{"formula": "Ca3Ti2O7 (calcium titanium oxide)", "sg": "I4/mmm", "case": "(001) facet, outermost layer CaO, subsurface TiO2, from the bulk band edges", "xc": "HSE", "CBM depth below vacuum [eV]": 1.96}
{"formula": "BaMg5Bi4", "sg": "P-3m1", "case": "(0001) surface, ending in half a plane of Mg over Bi, from the bulk band edges", "xc": "HSE", "CBM depth below vacuum [eV]": 3.59}
{"formula": "B2 SrS", "case": "(211) facet, outermost layer SrS, subsurface SrS, from the bulk band edges", "xc": "HSE", "CBM depth below vacuum [eV]": 1.73}
{"formula": "Zn(NO3)2·2H2O", "sg": "P21/c", "case": "(001) surface, ending in 2 O over N, from the bulk band edges", "xc": "HSE", "CBM depth below vacuum [eV]": 4.32}
{"formula": "Ga4SbAs3", "sg": "P-43m", "case": "(100) surface, ending in half a plane of SbAs over 2 Ga, from the bulk band edges", "xc": "HSE", "CBM depth below vacuum [eV]": 4.33}
{"formula": "Ca4GaNbO8 (calcium gallium niobium oxide)", "sg": "P21/c", "case": "(001) facet, outermost layer O, subsurface O and CaO, from the bulk band edges", "xc": "r²SCAN", "CBM depth below vacuum [eV]": 1.81}
{"formula": "CuCo4GaS8 (copper cobalt gallium sulfide)", "sg": "F-43m", "case": "(110) facet, outermost layer half a plane of S, subsurface 2 Co, from the bulk band edges", "xc": "r²SCAN", "CBM depth below vacuum [eV]": 5.02}
{"formula": "KBiP2S7", "sg": "P21/c", "case": "(100) facet, outermost layer S, subsurface S and BiS, from the bulk band edges", "xc": "HSE", "CBM depth below vacuum [eV]": 3.82}
{"formula": "y-Y2Si2O7", "case": "(001) facet, outermost layer 2 O, subsurface Si, from the bulk band edges", "xc": "HSE", "CBM depth below vacuum [eV]": 2.18}
{"formula": "CrCoSi", "sg": "Pnma", "case": "(001) surface, ending in Cr over Si, from the bulk band edges", "xc": "HSE", "CBM depth below vacuum [eV]": 3.58}
{"formula": "LaSeCl", "sg": "Pnma", "case": "(001) facet, outermost layer Se, subsurface La, from the bulk band edges", "xc": "HSE", "CBM depth below vacuum [eV]": 3.57}
{"formula": "YP5 (yttrium phosphide)", "sg": "P21/m", "case": "(10-2) facet, outermost layer half a plane of P, subsurface YP2, from the bulk band edges", "xc": "HSE", "CBM depth below vacuum [eV]": 5.31}
{"formula": "K2NaNiF6 (potassium sodium nickel fluoride)", "sg": "I4/mmm", "case": "(100) facet, outermost layer 2 F, subsurface K2NaNiF2, from the bulk band edges", "xc": "r2SCAN+U", "CBM depth below vacuum [eV]": 6.36}
{"formula": "β-Zr2N2S", "case": "(0001) facet, outermost layer half a plane of S, subsurface Zr, from the bulk band edges", "xc": "r²SCAN", "CBM depth below vacuum [eV]": 5.43}
{"formula": "Cd3SiO5", "sg": "P4/nmm", "case": "(101) surface, ending in half a plane of Cd over 2 O, from the bulk band edges", "xc": "r²SCAN", "CBM depth below vacuum [eV]": 4.74}
{"formula": "PbTi2O5 (lead titanium oxide)", "sg": "Pmmn", "case": "(010) facet, outermost layer O, subsurface Ti, O and PbO, from the bulk band edges", "xc": "r²SCAN", "CBM depth below vacuum [eV]": 3.51}